According to HSE06+D3, C14H4S12 in No. 2 (at 6 GPa) has a longest distance from H to its first shell of neighbours of 1.082 Å and a change in volume of -23.77 %.